Simulation summary

Compound; Space group; System; Functional; Remark; S (900 K, doping 1e+18 cm⁻³) [μV/K]; S (900 K, doping 1e+19 cm⁻³) [μV/K]; S (900 K, doping 1e+20 cm⁻³) [μV/K]; S (900 K, doping 1e+21 cm⁻³) [μV/K]
MgAgAs-type ScAuSn; -; hole carriers; r2SCAN + spin-orbit coupling; The undoped crystal's own electrons and holes change the coefficient by 10 μV/K or more up to 10¹⁹ per cm³ at 300 K, up to 10²⁰ at 600 K and up to 10²⁰ at 900 K, and the second set's often at heavier doping and lower temperature too. Those values, of which some even have their sign reversed, hang on the gap, and on giving electrons and holes the same relaxation time. r2SCAN usually makes a gap too narrow. HSE06 gives these bands a gap of 0.17 eV; -26; -16; 71; 90
LiSrAs; Pnma; holes; HSE06 + spin-orbit coupling; -; 596; 400; 218; 91
copper magnesium rhodium sulfide (Cu2MgRh4S8); No. 166; CB electrons; r2SCAN + spin-orbit coupling; The undoped crystal's own electrons and holes change the coefficient by 10 μV/K or more up to 10¹⁸ per cm³ at 300 K, up to 10¹⁹ at 600 K and up to 10²⁰ at 900 K, and the second set's often at heavier doping and lower temperature too. Those values hang on the gap, and on giving electrons and holes the same relaxation time. r2SCAN usually makes a gap too narrow. HSE06 gives these bands a gap of 0.98 eV; -175; -184; -216; -107
CuAu2InO6; C2/c; electrons; r2SCAN + spin-orbit coupling; The undoped crystal's own electrons and holes change the coefficient by 10 μV/K or more up to 10¹⁸ per cm³ at 600 K and up to 10²⁰ at 900 K, and the second set's often at heavier doping and lower temperature too. Those values hang on the gap, and on giving electrons and holes the same relaxation time. r2SCAN usually makes a gap too narrow. HSE06 gives these bands a gap of 1.81 eV; -168; -255; -346; -163
SrZr(PO4)2; No. 2; CB electrons; r2SCAN + spin-orbit coupling; The electrons are so heavy that they may hop rather than move in bands, which the calculation assumes; -807; -609; -410; -209
intermetallic BaSr2Bi2; No. 164; hole carriers; r2SCAN + spin-orbit coupling; The undoped crystal's own electrons and holes change the coefficient by 10 μV/K or more up to 10¹⁸ per cm³ at 900 K, and the second set's often at heavier doping and lower temperature too. Those values hang on the gap, and on giving electrons and holes the same relaxation time. r2SCAN usually makes a gap too narrow. HSE06 gives these bands a gap of 1.01 eV; 428; 498; 308; 139
intermetallic Zr2Ni2GaBi; No. 122; hole carriers; HSE06 + spin-orbit coupling; -; -144; 156; 346; 166
zinc-blende ZnSe; F-43m; holes; r2SCAN + spin-orbit coupling; -; 673; 475; 284; 133
intermetallic LaZnSn; No. 194; CB electrons; r2SCAN + spin-orbit coupling; The undoped crystal's own electrons and holes change the coefficient by 10 μV/K or more up to 10²¹ per cm³ at 300 K, up to 10²¹ at 600 K and up to 10²¹ at 900 K, and the second set's often at heavier doping and lower temperature too. Those values hang on the overlap, and on giving electrons and holes the same relaxation time. r2SCAN can close a real gap. HSE06 gives these bands no gap; -43; -43; -45; -43
rubidium scandium oxide (RbScO2); No. 166; CB electrons; r2SCAN + spin-orbit coupling; -; -686; -488; -292; -120
rubidium selenide (Rb2Se2); No. 189; CB electrons; r2SCAN + spin-orbit coupling; The undoped crystal's own electrons and holes change the coefficient by 10 μV/K or more up to 10¹⁸ per cm³ at 900 K, and the second set's often at heavier doping and lower temperature too. Those values hang on the gap, and on giving electrons and holes the same relaxation time. r2SCAN usually makes a gap too narrow. HSE06 gives these bands a gap of 1.74 eV; -652; -478; -288; -122
silver cadmium gallium sulfide (AgCd2GaS4); No. 121; hole carriers; HSE06 + spin-orbit coupling; -; 782; 584; 387; 200
barium strontium telluride (BaSr4Te5); No. 139; hole carriers; r2SCAN + spin-orbit coupling; -; 619; 422; 231; 86
pyrochlore Y2Hf2O7; -; CB electrons; r2SCAN + spin-orbit coupling; -; -593; -396; -207; -64
gold aluminum sulfide (AuAlS2); No. 166; hole carriers; r2SCAN + spin-orbit coupling; -; 812; 614; 417; 229
LaBi5O9; Cm; holes; r2SCAN + spin-orbit coupling; -; 736; 540; 340; 132